According to LDA, MoCrO4 (R3m) (1 + 1 superlattice) has a theoretical bandgap energy of 0.0 eV.
According to HSE06, ordered Ba0.5Sr0.5Cu3Si (P2_1/m) (2 + 2 superlattice) has a theoretical bandgap energy of 0.0 eV.
At the PBEsol level, SnNiSr (C2/m) shows a theoretical bandgap energy of 0.0 eV.
At the PBEsol level, LaYCo2Bi4 (P4mm) (1 + 1 superlattice) shows a theoretical bandgap energy of 0.0 eV.
According to HSE06+D3(BJ), ScHBr2 (P6_3/mmc) has a theoretical bandgap energy of 3.5 eV.
According to PBEsol, GdKSe2 (R-3m) has a theoretical bandgap energy of 1.3 eV.
According to LAK, Nb2Cd3Ir3 (R-3m) (1 + 1 superlattice) has a theoretical bandgap energy of 0.0 eV.
Experimentally, CoZr2 (I4/mcm) has a band gap of 0 eV (a metal, no gap). According to r2SCAN, CoZr2 (I4/mmm) has a theoretical bandgap energy of 0.0 eV.
At the rMS-RPBEl level, LiCoIrSi (F-43m) (1 + 1 superlattice) shows a theoretical bandgap energy of 0.0 eV.
At the HSE06 level, HgNi4Hf (F-43m) shows a theoretical bandgap energy of 0.0 eV.
At the HSE06 level, In4CuNiCo2 (Pmm2) shows a theoretical bandgap energy of 0.0 eV.
According to LAK, NiVGe (P-6m2) has a theoretical bandgap energy of 0.0 eV.
According to PBEsol, Co2TeSeS2 (Pm) (1 + 1 superlattice) has a theoretical bandgap energy of 0.0 eV.
According to HSE06, Ir2NbTiSiGe (P3m1) (1 + 1 superlattice) has a theoretical bandgap energy of 0.0 eV.
At the LDA (VWN) level, BiRu3Ti2Sb (R3m) (1 + 1 superlattice) shows a theoretical bandgap energy of 0.2 eV.
According to HSE06, Cs5KSb2 (P-6m2) has a theoretical bandgap energy of 0.5 eV.